DFT results

When monoclinic CaIn₂SiO₆ [Cc] (-1.2% biaxial strain in the (001) plane) is calculated with DFT-r2SCAN, the energy difference ΔE with respect to the unstrained lattice is 2.368 meV/atom and the half-trace of the in-plane stress tensor (compression negative) is -2.145 GPa.

We ran PET-OMAD-S (machine-learned potential) on orthorhombic Li₅PS₄Cl₂ [Amm2] (-4.5% uniaxial strain along [010]) and found that its energy difference ΔE with respect to the unstrained lattice is 4.471 meV/atom and its σ_uniaxial (tensile > 0) is -1.773 GPa.